First-principles data

| compound | system | theory | newly formed O-Zr bond length in the product [angstrom] |
|---|---|---|---|
| hydroxylated ($\bar{1}$11) surface of monoclinic ZrO$_2$, with 4.5 bridging OH groups per nm² | reaction C4H9S* + H2O → BuSH + OH* at a full inhibitor layer of butanethiol (bound by BuSH + OH* → C4H9S* + H2O; 3.0 per nm²), 1.33 nm² of surface per supercell | r2SCAN+rVV10 | 2.35 |